First-principles data

According to DD-r²SCAN, substitutional Mn in cubic C (space group No. 227) (spin-polarized, total moment 2 μB at charge state +1 and 1 μB at charge state 0) (remark: such values missed their lab check) has an emission FWHM at 0 K for electron capture in charge state +1 of 0.19 eV and an emission FWHM at 0 K for hole capture in charge state 0 of 0.19 eV. According to ωB97M-V/C-PCM//B3LYP-D4, the aqueous cleavage of the Si-O bond of SiF3-OAl(OH)3⁻ (a cluster model of a silicate of Al) by HF with H3O⁺ (3 more waters included explicitly, 1 mol dm⁻³ etchant with its components already associated, proceeds associatively) (remark: this method missed its lab check; the change with temperature is unreliable; the metal has fewer neighbors than in many solids, so may react far more easily than its film; the metal may hold too few waters; forms with a further bridge, which can be much lower, were left out) has a log10 of the per-bond transition state theory rate in s⁻¹ at 80 °C with 1 M preformed etchant complex of 7.1. At the TASK on r²SCAN geometries level, 3C-SiC (F-43m) with V on 3.12% of the C sites (1.5×10²¹ cm⁻³) (periodic array of neutral dopants, at the undoped r2SCAN lattice, site symmetry 3m, no spin-orbit coupling) (remark: not checked against measurements; one dopant per cell can't show mixed charge states) shows a ratio of free-carrier concentration in the host bands to dopant concentration of 0.00. At the r2SCAN meta-GGA level, a Zn atom (bonded to 4 O; to 5 O without the defect; 3.95 Å from the defect) at an O vacancy holding two H (charge +2; as one H on metal and a hydroxyl; the missing O was bonded to 2 Ga and 1 Zn; nearest metals Ga at 1.7 Å, Zn at 2.0 Å, Ga at 2.9 Å, Zn at 3.0 Å and Ga at 3.3 Å) in amorphous Ga-Zn mixed oxide with a molar Ga-to-Zn ratio of 1:5 (remark: not checked against measurements; a learned potential made the glass; without the cell's charged background, about 0.2 eV higher per unit of positive charge; with the core hole its sign may differ) shows an initial-state contribution to the Zn 1s binding energy shift from the average over Zn atoms in the defect-free film of 0.00 eV and an initial-state Zn 1s core-level binding energy shift relative to the same atom in the defect-free structure of 0.12 eV. At the G0W0@ωB97X-D3(BJ)//ωB97X-D3(BJ) level, gaseous PH2(NHtBu) (name: (tert-butylamino)phosphine) (remark: not checked against measurements) shows an ionisation energy of occupied level 13, counted from the highest, degenerate levels grouped of 20.2 eV, an ionisation energy of occupied level 14, counted from the highest, degenerate levels grouped of 22.5 eV, an ionisation energy of occupied level 15, counted from the highest, degenerate levels grouped of 24.7 eV and an ionisation energy of occupied level 16, counted from the highest, degenerate levels grouped of 28.0 eV. According to r²SCAN ΔSCF on r²SCAN+rVV10 geometries, a C atom (in a molecule with no bond to the surface; bonded to 2 C and Si) of intact adsorbed SiPh(OMe)3 on hydroxylated α-Al₂O₃(0001) surface with 15.3 bridging OH groups per nm² (adsorbed at an areal density of 0.73/nm²) (remark: its lab check passed, but had no case like this) has a C 1s BE (vs. E_vac of the adsorbate-free surface, one-point calibration to experiment) of 289.30 eV. According to r²SCAN+rVV10, the short-circuited TiN(111)/Pca2_1-Hf₀.₅Zr₀.₅O₂(001)/TiN(111) heterostructure with each electrode terminated by its N plane (10 cation planes thick, ordered alloy, rock-salt TiN strained to the film, abrupt single-domain model, polarization relative to cubic fluorite, planes numbered from the interface the polarization points away from) (remark: not checked against measurements; an electrode reconstructed) has an average Bader charge of the cations in cation plane 1 of 2.62 e, an average Bader charge of the cations in cation plane 2 of 2.67 e, an average Bader charge of the cations in cation plane 3 of 2.67 e, an average Bader charge of the cations in cation plane 4 of 2.67 e, an average Bader charge of the cations in cation plane 5 of 2.67 e and an average Bader charge of the cations in cation plane 6 of 2.67 e. According to r²SCAN ΔSCF, an In atom (with a share of the trapped electrons; neighbours O at 2.14, 2.15, 2.19 and 2.23 Å; nearest metal In at 2.87 Å; 2.23 Å from the defect) at an O vacancy (charge 0; the missing O was bonded to 3 In and 1 Zn; nearest metals In at 1.9 Å, In at 2.2 Å, Zn at 2.5 Å, In at 2.6 Å and Ga at 3.2 Å) in amorphous indium gallium zinc oxide with an atomic ratio of In:Ga:Zn = 4:1:1 (remark: not checked against measurements; a learned potential made the glass) has an In 3d binding energy relative to the average for indium in the defect-free film of -0.38 eV. At the r²SCAN-D4//ωB97X-D3(BJ) level, the gas-phase abstraction Pt(MeCp)(CH3)3 + CF3 → Pt(cyclo[C(CH2)CHCHCHCH])(CH3)3 + CHF3 (remark: the same calculation in ωB97M-V missed its lab check on transition metals' reaction enthalpies) shows a heat of reaction ΔH at 298 K of -59.7 kJ/mol. At the r2SCAN meta-GGA level, an O atom (of a hydroxyl; neighbours Zn at 2.06 Å (which has 4 O), Zn at 2.08 Å (4 O), Zn at 2.08 Å (4 O); H at 0.968 Å; 0.97 Å from the defect) at interstitial H (charge -1; as a hydroxyl; nearest metals Zn at 2.4 Å, Zn at 2.6 Å, Zn at 2.6 Å, Zn at 2.6 Å and Zn at 2.7 Å) in amorphous Ga-Zn mixed oxide with a molar Ga-to-Zn ratio of 1:2 (remark: not checked against measurements; a learned potential made the glass; metals trap two of the electrons, and in HSE06 such forms are almost never as stable as charge +1; includes a lasting rearrangement of the glass; without the cell's charged background, about 0.2 eV higher per unit of positive charge; with the core hole its sign may differ) shows an initial-state contribution to the O 1s binding energy shift from the average over O atoms in the defect-free film of 0.52 eV and an initial-state O 1s core-level binding energy shift relative to the same atom in the defect-free structure of 0.26 eV. According to rev-vdW-DF2, an ordered monolayer of the thiol C6HF5S (R-SH → RS* + ½ H2, R = pentafluorophenyl) on clean NiAl(110) surface (packing density 4.33 molecules/nm², 2 per supercell) (remark: this kind of calculation missed its lab check) has a monolayer height, measured from the uncoated surface's highest atom to the molecules' highest atom with H omitted of 7.4 angstrom. According to DFT-LDA, a bilayer of GaSe-type Ga2SeTe (Te-Ga-Ga-Se from the bottom) on GaSe-type Ga2SeTe (Se-Ga-Ga-Te from the bottom) in AbbA AccA stacking (anion positions in capital letters, lowest atomic plane first) (remark: not checked against measurements) has a stacking energy relative to AbbA BaaB of 77.26 meV per unit cell and a d_int (distance between the layers' facing atomic planes) of 4.150 angstrom. At the r2SCAN meta-GGA level, hexagonal vanadium aluminum carbide (space group P6₃/mmc, #194) (MAX structure, stretched along [2-1-10] with every other stress component held at zero) (remark: this method missed its lab check; run without spin, though a magnetic state lies lower at the highest stress; in r2SCAN an instability sets in before the peak) shows a theoretical tensile strength, taken at the first true-stress peak of 34.2 GPa and an ideal strength to Young's modulus ratio of 0.110. At the ωB97M-V//r²SCAN+rVV10 with a CCSD(T) cluster correction level, the ligand transfer F* + AlH(CH3)2 → H* + AlF(CH3)2, which hands H to a top Si atom (originally bonded to 3 O and 1 F) on α-cristobalite SiO2(101) with 4.9 F per nm² (1.63 nm² cell) (remark: r2SCAN+rVV10 missed its lab check on barriers; a higher saddle may lie on the way) shows an intrinsic barrier from the adsorbed state of 0.27 eV, a transition-state energy relative to the separated reactants of -0.23 eV, an ETS − E_products(ads) of 0.83 eV and a largest cumulative energy rise from any state to a later one on the reaction and desorption pathway of 0.56 eV. According to RPBE//rev-vdW-DF2, HCHO* dissociation to CH₂* and O* on the Rh(111) surface at a Cp precoverage of 1.9 nm⁻² (cell cross-section 1.57 nm^2) (remark: any barrier to entering the layer is left out) has an ETS relative to the gas-phase reactant of 0.85 eV. At the LAK on r²SCAN geometries level, an O atom (of a hydroxyl; neighbours Ga at 2.00 Å (which has 5 O), In at 2.14 Å (6 O); H at 1.022 Å; 1.02 Å from the defect) at interstitial H (charge -1; as a hydroxyl; nearest metals In at 2.3 Å, Ga at 2.5 Å, Ga at 2.6 Å, Ga at 2.7 Å and Zn at 3.0 Å) in amorphous indium gallium zinc oxide with an atomic ratio of In:Ga:Zn = 2:3:1 (remark: such values missed their lab check; a learned potential made the glass; metals trap two of the electrons, and in HSE06 such forms are almost never as stable as charge +1; includes a lasting rearrangement of the glass) shows a C_Q(¹⁷O) of 5.17 MHz and an asymmetry parameter η of the electric field gradient tensor of 0.32. At the RPBE//r²SCAN+rVV10 level, the etch step (*N)2SiF2 + HCl(g) → (*N)SiClF2 + *NH (HCl breaking the Si-N back bond; once the site has reacted with 1 HF; the site also has a dative bond to *NH2) on β-phase Si₃N₄ (0001) surface functionalized with fluorine at 6.0 atoms/nm² and NH at 6.0 groups/nm² (supercell cross-section 1.50 nm²) (remark: r2SCAN+rVV10 missed its lab check on barriers; other bonds change too) shows an energy barrier for the reverse reaction of 3.93 eV. At the r²SCAN+rVV10//rev-vdW-DF2 level, the TaBr₅* → TaBr₄* + Br* elementary reaction on Al-terminated Al₃Ta ((110) facet) with an Br precoverage of 7.2 per nm² (cell cross-section 1.4 nm^2) (remark: the same calculation in rev-vdW-DF2 missed its lab check on clean surfaces' barriers; the layer has a lower arrangement that the search missed; the surface itself rearranges; the layer rearranges into a higher form than its reference, and a lower one may exist; may include a further rebuilding of the surface; only an estimate, as no saddle converged) shows an ETS relative to the gas-phase reactant of 0.46 eV. At the DD-r²SCAN level, Sn on Hf's site next to Y on Hf's site in monoclinic HfO2 (space group P21/c) (in its lowest form at each charge) (remark: the supercell may bias an open shell's anisotropy; not checked against measurements) shows a dΔE_f/dε for (001) in-plane biaxial strain (positive in tension), q = +1, εF = 0 at the VBM of -105 meV/% and a first derivative of the defect formation energy with respect to tensile strain, [100] uniaxial stress, q = +1, Fermi level pinned at the top of the valence band of -30 meV/%. At the rev-vdW-DF2 level, Mo in place of one Ti atom 1.1 Å below the Si/Ti-terminated Ti5Si3(0001) surface shows a Mo height above the topmost atoms of the clean surface of -1.18 angstrom, a deviation of the molybdenum atom from the regular lattice position of 0.05 angstrom, a closest molybdenum–silicon contact distance of 2.54 angstrom, a closest molybdenum–titanium contact distance of 2.65 angstrom, a Bader effective charge of Mo of 0.03 e and a max. host atom displacement of 0.07 angstrom. According to r²SCAN-D4/SMD//B3LYP-D4, Ge–Si bond cleavage in Ge(SiH₃)₃-SiH₃ (a cluster model of SiGe) by aqueous F⁻ in the presence of NH₄⁺ (3 extra explicit H2O, [preassociated etchant] = 1 M, direct route, no adduct) (remark: this method missed its lab check; the change with temperature is unreliable; a lower path may exist; ωB97M-V's barriers for Ge and SiGe are far above those from measured etch rates) has a log10 of the per-bond transition state theory rate in s⁻¹ at 80 °C with 1 M preformed etchant complex of -17.7. At the DFT (PBEsol) level, the beryllium–carbon complex (Be_B–C_B) in hexagonal boron nitride (experimental lattice parameters, charge state -1, Cs symmetry) shows a mean separation of the defect's carbon atom from 2 neighbouring nitrogen atoms of 1.377 angstrom. At the optB88-vdW//rev-vdW-DF2 level, the reaction Ni(CH2CHCH2)(Cp)* → Ni(Cp)* + CH2CHCH2* on Al-terminated Ni2Al3(10-11) (remark: this method puts whole depositions too far uphill) shows a reaction energy with each species adsorbed separately of -3.54 eV. According to HISS, the lithium–scandium complex (Li_Ga–Sc_Ga) in wurtzite gallium nitride (space group P6₃mc, #186) (M_tot = 2 μ_B at q = 0, M_tot = 1 μ_B at q = -1) (remark: the spin is unsure; such values missed their lab check) has an emission FWHM at 0 K for electron capture in charge state 0 of 0.48 eV. At the r2SCAN meta-GGA level, an In atom (bonded to 4 O at 2.09 to 2.13 Å) in a-In₂O₃ (undefected host, quenched structure no. 6) (remark: such values missed their lab check, which had only other elements; a learned potential made the glass; the sign means little, as η is near 1) shows a QCC C_Q for In-115 of -279 MHz and an asymmetry parameter η of the electric field gradient tensor of 0.91. According to HSE06 ΔSCF on r²SCAN+rVV10 geometries, a C atom (bonded to 3 H and C) of intact adsorbed BuPO3H2 on hydroxylated (-111) surface of monoclinic ZrO₂ with 4.5 bridging OH groups per nm² (adsorbed at an areal density of 0.75/nm²) (remark: its lab check passed, but had no case like this; at best metastable, as a reacted form is lower) has a C 1s BE (vs. E_vac of the adsorbate-free surface, one-point calibration to experiment) of 290.16 eV. According to r2SCAN meta-GGA, an ordered alloy with Sn on 1 of 8 In sites in InP (space group F-43m) (neutral In7SnP8 cell of symmetry F-43m, in tension along [111], other stresses relaxed) (remark: not checked against measurements; earlier instabilities weren't tested) has a theoretical tensile strength, taken at the first true-stress peak of 11.3 GPa, an engineering strain at the peak of the tensile stress–strain curve of 17.5 % and a Δσ_ideal/σ_ideal(pure host) of -10.6 %. At the dielectric-dependent range-separated hybrid r²SCAN level, Al at the Ge site of monolayer GeSe in its puckered, phosphorene-type phase (free-standing) (remark: such values missed their lab check) shows a donor level (1+/0) above Ev of 0.93 eV, a donor level (1+/0) below Ec of 1.73 eV, a (+1/0) charge transition level relative to the vacuum level of -4.58 eV, an acceptor level (0/1-) above Ev of 1.59 eV, an acceptor level (0/1-) below Ec of 1.06 eV and a (0/-1) charge transition level relative to the vacuum level of -3.92 eV. According to rev-vdW-DF2, an ordered monolayer of the carboxylic acid C9H18O2 (R-COOH → RCOO* + ½ H2, R = octyl) on bare CoSi2(111), ending in a Si-Co-Si trilayer (3.28 molecules per nm², 2 per cell) (remark: this kind of calculation missed its lab check; such tilts were far too large) has a mean polar angle of the tail axes w.r.t. the surface normal of 55 °. According to LDA on r²SCAN+rVV10 geometries, a w-Al₀.₆₇Sc₀.₃₃N(0001) capacitor (Mo(110) electrodes, shorted, V = 0) (8 cation planes thick, ordered alloy with zigzag chains of the rarer cation, bcc Mo strained to fit the film, abrupt single-domain model, with W in place of the metal of the electrode's first plane at its top interface, at the top electrode) (remark: the same calculation in r2SCAN+rVV10 missed its lab check; includes any change in the interface's bonding) has an electron barrier with polarization pointing away from the electrode minus that with it pointing toward the electrode of -0.43 eV. According to rev-vdW-DF2 with HSE06 band edges, interstitial Au in Al7BN8 (space group Cm) (an ordered alloy, with the pure elements as reservoirs) (remark: a lower state may be missing; not checked against measurements) has a formation energy with the Fermi level at midgap of 4.88 eV and a defect charge state q (EF at midgap) of 1 e. According to TASK, P substituting for In near the interface of Al₂O₃ with In-terminated InP(001) (distance into InP from interface 1 of 3.0 Å, interface 1 being the upper (001) face of InP with cation termination, against Al₂O₃, neighbours 4 P) (remark: one site in one model; includes a wider rearrangement of the stack; not converged with the cell's size; the same calculation in HSE06 missed its lab check) has an energy of the +2/0 transition level relative to the valence-band edge of InP of 0.44 eV.